## amorphous TeO2, V on Te's site
hybrid DFT (HSE06) results
remark: this method missed its lab check; a learned potential made the glass
standard deviation over sites of the vertical level above valence band (charge 0 to +1): 0.18 eV
standard deviation over sites of the vertical level above valence band (charge 0 to -1): 0.25 eV
standard deviation over sites of the vertical level above valence band (charge -1 to 0): 0.20 eV

## amorphous SiO2
r2SCAN+rVV10 results
remark: a learned potential made the glass; this method failed its lab check; its conductivities tend to be low
Allen-Feldman thermal conductivity (600 K): 1.21 W/(m K)

## a-S0.57Ag0.2Ge0.12Si0.11
r2SCAN+rVV10 results
remark: a learned potential made the glass; its conductivities tend to be high
Cahill-Pohl minimum thermal conductivity at 300 K: 0.47 W/(m K)
Cahill-Pohl minimum thermal conductivity at high temperature: 0.49 W/(m K)
longitudinal speed of sound: 3.47 km/s
transverse speed of sound: 1.74 km/s

## a-In0.37Mg0.27Sn0.19W0.17O1.71
r2SCAN+rVV10 results
remark: a learned potential made the glass
harmonic heat capacity (100 K): 0.166 J/(g K)
harmonic heat capacity (150 K): 0.248 J/(g K)
harmonic heat capacity (200 K): 0.312 J/(g K)
harmonic heat capacity (250 K): 0.359 J/(g K)
harmonic heat capacity (300 K): 0.393 J/(g K)
harmonic heat capacity (400 K): 0.438 J/(g K)